crystal & symmetry & system & method & remark & surface energy σ [J m-2] \\
\hline
Cu4Zn4Al & I4/mmm & (100) surface, 7.8 Å film & PET-MAD-S 1.6 (machine-learned potential) & - & 1.39 \\
Fe4Pd3Ni & C2/m & (010) surface, 5.4 Å film & r2SCAN & - & 2.03 \\
Nb3WMo2 & Cm & (010) surface, 6.4 Å film & PET-OMat-S (machine-learned potential) & - & 2.93 \\
InAlBi2 & I-42d & (110) surface, 4.6 Å film & vdW-DF3-opt1 & doubtful: it includes the strain energy of another functional's geometry & 0.41 \\